Simulation summary

Mn at the Σ19 (116)[1-10] symmetric tilt grain boundary in bcc Mo (substituting on the most compressed Mo site, one solute atom per 0.61 nm²) was studied in DFT (r2SCAN) (remark: this method missed its lab check), where its segregation energy relative to a substitutional site in bulk Mo (negative = favorable segregation) equals -0.77 eV.
S at the Mo/TiN coincidence phase boundary, (110) plane of Mo against the N-terminated (111) plane of TiN (areal solute density 1/0.98 nm⁻², commensurate 14:13 surface cells, θ = 0.8°, ε(TiN) = 0.2%, -2.7%) was studied in RPBE (remark: not checked against measurements; an idealized interface, with no sites tried inside the TiN), where its E_seg at the most favorable segregation site, relative to a substitutional site in bulk Mo (negative if bound) equals -0.84 eV.
Si at the coincidence interface of Mo(110) with bcc Ta(110) (one solute atom per 0.63 nm², matched at 9:8 surface cells, rotated by 19.5°, Ta strained by 1.1% and 1.1%) was studied in DFT (PBEsol) (remark: not checked against measurements; an idealized interface, with no sites tried inside the Ta; an atom of the conductor has entered the other material), where its E_seg at the most favorable segregation site, relative to a substitutional site in bulk Mo (negative if bound) equals -0.78 eV.
manganese at the coincidence-lattice interface of molybdenum (110) with the aluminum-terminated (0001) face of α-phase Al2O3 (areal solute density 1/0.77 nm⁻², commensurate 11:4 surface cells, θ = 7.1°, ε(Al2O3) = 2.4%, -3.9%) was studied in RPBE (remark: not checked against measurements; an idealized interface, with no sites tried inside the Al2O3; the cell's two interfaces act on each other across the thin layer), where its E_seg at the most favorable segregation site, relative to a substitutional site in bulk Mo (negative if bound) equals -0.52 eV.
Within RPBE, Cl at the Mo(110)/β-Si3N4(0001) coincidence interface (areal solute density 1/1.05 nm⁻², commensurate 15:2 surface cells, θ = 19.5°, ε(Si3N4) = 3.6%, 1.5%) (remark: not checked against measurements; an idealized interface, with no sites tried inside the Si3N4) is found to have an E_seg at the most favorable segregation site, relative to a substitutional site in bulk Mo (negative if bound) of -3.19 eV.
Within DFT (r2SCAN), tungsten at the coincidence-lattice interface of molybdenum (110) with the nitrogen-terminated (0001) face of WC-type TaN (solute replacing the most open Mo atom, one per 1.05 nm², 15:14 surface-cell coincidence, 0.4° rotation, strain on TaN 1.4% and -0.7%) (remark: not checked against measurements; an idealized interface, with no sites tried inside the TaN) is found to have a segregation energy relative to a substitutional site in bulk Mo (negative = favorable segregation) of 0.03 eV.
fluorine at the coincidence-lattice interface between Mo(110) and the Si-terminated (111) face of cubic 3C-SiC (areal solute density 1/0.84 nm⁻², commensurate 6:5 surface cells, θ = 19.5°, ε(SiC) = 2.3%, 0.2%) was studied in DFT (PBEsol) (remark: not checked against measurements; an idealized interface, with no sites tried inside the SiC), where its E_seg at the most favorable segregation site, relative to a substitutional site in bulk Mo (negative if bound) equals -2.37 eV.